First-principles data

| crystal | space group | method | E − E(R-3m) [meV atom⁻¹] |
|---|---|---|---|
| TiS | P63mc | MACE-MPA-0 (machine-learned potential) | 396.5 |
| Cd2SeTe | P3m1 | r2SCAN | -136.8 |